First-principles data

- gaseous ScS, name: scandium monosulfide: CCSD(T)//ωB97X-D3(BJ) (remark: not checked against measurements) VIE 6.58 eV, ionization energy (adiabatic) 6.62 eV, EA_vert 1.67 eV, EA_adiab 1.76 eV, anion vertical electron detachment energy (VEDE) 1.75 eV
- gaseous HfH2, name: hafnium dihydride: PBE0-D3(BJ)//ωB97X-D3(BJ) (remark: not checked against measurements) VIE 7.28 eV, ionization energy (adiabatic) 7.02 eV, EA_vert 0.53 eV, EA_adiab 0.59 eV, anion vertical electron detachment energy (VEDE) 0.70 eV
- gaseous Zn(O2CH)2, name: bis(formato)zinc: r2SCAN-D4//ωB97X-D3(BJ) (remark: not checked against measurements) VIE 10.48 eV, IP_ad (cation rearranges during geometry optimization) 10.37 eV, adiabatic electron affinity (AEA) for forming the rearranged anion 0.85 eV, vertical detachment energy (VDE) of the structurally rearranged anion 2.41 eV
- gaseous Co(NH2)2, name: diamidocobalt: ωB97M-V//ωB97X-D3(BJ) (remark: not checked against measurements; spin-contaminated) VIE 8.34 eV
- gaseous Rh(EtCp)(CO)2, name: dicarbonyl(ethylcyclopentadienyl)rhodium: r2SCAN-D4//ωB97X-D3(BJ) (remark: not checked against measurements) VIE 7.42 eV, ionization energy (adiabatic) 7.22 eV, EA_adiab 0.74 eV, anion vertical electron detachment energy (VEDE) 1.38 eV
- gaseous PbH3, name: lead trihydride: CCSD(T)//ωB97X-D3(BJ) (remark: not checked against measurements) VIE 8.28 eV, ionization energy (adiabatic) 7.46 eV, EA_vert 1.60 eV, EA_adiab 2.22 eV, anion vertical electron detachment energy (VEDE) 2.65 eV
- gaseous CF3C≡CF, name: tetrafluoropropyne: ωB97M-V//ωB97X-D3(BJ) VIE 11.88 eV, ionization energy (adiabatic) 11.48 eV, EA_adiab 0.79 eV
- gaseous CFClBr2, name: dibromochlorofluoromethane: ωB97M-V//ωB97X-D3(BJ) VIE 10.74 eV
- gaseous PHBr2, name: dibromophosphine: CCSD(T)//ωB97X-D3(BJ) VIE 9.87 eV
- gaseous NiFCl, name: chlorofluoronickel: r2SCAN-D4//ωB97X-D3(BJ) (remark: not checked against measurements) VIE 11.22 eV, EA_vert 2.35 eV, EA_adiab 2.36 eV, anion vertical electron detachment energy (VEDE) 2.57 eV
- gaseous BH(OtBu), name: (tert-butoxo)hydridoboron: B2GP-PLYP-D3(BJ)//ωB97X-D3(BJ) (remark: not checked against measurements) VIE 7.40 eV, ionization energy (adiabatic) 5.68 eV, EA_adiab -0.11 eV, anion vertical electron detachment energy (VEDE) 0.23 eV
- gaseous CNMe, name: methyl isocyanide: r2SCAN-D4//ωB97X-D3(BJ) (remark: this method's mean absolute error is over its lab check's limit) VIE 11.10 eV
- gaseous AlH2(NHMe), name: dihydrido(methylamido)aluminium: CCSD(T)//ωB97X-D3(BJ) VIE 9.25 eV
- gaseous W(C2Me2)(CO)4, name: (2-butyne)tetracarbonyltungsten: ωB97M-V//ωB97X-D3(BJ) (remark: not checked against measurements) VIE 7.44 eV, ionization energy (adiabatic) 7.18 eV, EA_vert 0.45 eV, EA_adiab 0.84 eV, anion vertical electron detachment energy (VEDE) 1.84 eV
- gaseous NiCl2(thf), name: dichloro(tetrahydrofuran)nickel: PBE0-D3(BJ)//ωB97X-D3(BJ) (remark: not checked against measurements) VIE 9.69 eV, EA_vert 1.73 eV, EA_adiab 1.96 eV, anion vertical electron detachment energy (VEDE) 2.29 eV
- gaseous W(NH2)2, name: diamidotungsten: B2GP-PLYP-D3(BJ)//ωB97X-D3(BJ) (remark: not checked against measurements; a ground state's spin is unsure) VIE 7.39 eV, ionization energy (adiabatic) 6.41 eV, EA_adiab 0.73 eV
- gaseous Zn(allyl)Me, name: (allyl)(methyl)zinc: ωB97M-V//ωB97X-D3(BJ) (remark: not checked against measurements) VIE 8.34 eV, ionization energy (adiabatic) 7.83 eV
- gaseous C2F5CH2OH, name: 2,2,3,3,3-pentafluoro-1-propanol: B2GP-PLYP-D3(BJ)//ωB97X-D3(BJ) VIE 11.76 eV, ionization energy (adiabatic) 10.89 eV
- gaseous BaF, name: barium monofluoride: PBE0-D3(BJ)//ωB97X-D3(BJ) (remark: not checked against measurements) VIE 4.84 eV, ionization energy (adiabatic) 4.79 eV, EA_vert 0.73 eV, EA_adiab 0.74 eV, anion vertical electron detachment energy (VEDE) 0.77 eV
- gaseous GeCl3(NCO), name: trichloro(isocyanato)germane: PBE0-D3(BJ)//ωB97X-D3(BJ) (remark: not checked against measurements) VIE 11.25 eV, ionization energy (adiabatic) 10.89 eV, EA_vert 0.63 eV, EA_adiab 1.99 eV, anion vertical electron detachment energy (VEDE) 3.68 eV
- gaseous HfH2F2, name: difluorodihydridohafnium: CCSD(T)//ωB97X-D3(BJ) (remark: not checked against measurements) VIE 11.41 eV, IP_ad (cation rearranges during geometry optimization) 9.33 eV, EA_vert 0.12 eV, EA_adiab 0.33 eV, anion vertical electron detachment energy (VEDE) 0.97 eV
- gaseous SiHI2, name: diiodosilyl radical: PBE0-D3(BJ)//ωB97X-D3(BJ) (remark: not checked against measurements) VIE 8.20 eV, EA_vert 1.80 eV, EA_adiab 2.67 eV, anion vertical electron detachment energy (VEDE) 3.16 eV
- gaseous BH(NEtMe), name: (ethylmethylamido)hydridoboron: ωB97M-V//ωB97X-D3(BJ) (remark: not checked against measurements) VIE 7.33 eV, ionization energy (adiabatic) 6.08 eV
- gaseous ZnMe(SiH3), name: methyl(silyl)zinc: PBE0-D3(BJ)//ωB97X-D3(BJ) (remark: not checked against measurements) VIE 8.96 eV, ionization energy (adiabatic) 8.46 eV